Computed values

* amorphous InGaZnO4 of low density (5.53 g/cm³), Ga atom (bonded to 4 O; 3.49 Å from the defect) at an O vacancy holding one H (charge +1; as H on metal; the missing O was bonded to 1 Ga and 2 Zn; nearest metals Zn at 2.1 Å, Ga at 2.2 Å, Zn at 2.5 Å, Zn at 3.3 Å and Ga at 3.8 Å): HSE06 on r2SCAN geometries (remark: such values missed their lab check; a learned potential made the glass; includes a lasting rearrangement of the glass) ⁷¹Ga C_Q 8.8 MHz